DFT results

rhombohedral Ga2Al2Sb3As (R3m, no. 160) by PET-OMAD-S (machine-learned potential) → formation energy from the elements -0.2 eV per atom
MnP-type palladium monogermanide(010) slab, 7.1 Å film by PBE (remark: doubtful: it includes the strain energy of another functional's geometry) → surface energy 1.1 J/m²
trigonal MgSnN2 (magnesium tin nitride) (P3m1, no. 156), (11-20) surface, 5.1 Å film by LAK (remark: doubtful: it includes the strain energy of another functional's geometry) → surface energy 1.5 J/m²
orthorhombic HfTiSi2(100) slab (Pmn21, no. 31), 5.6 Å film by revPBE (remark: doubtful: it includes the strain energy of another functional's geometry) → surface energy 1.8 J/m²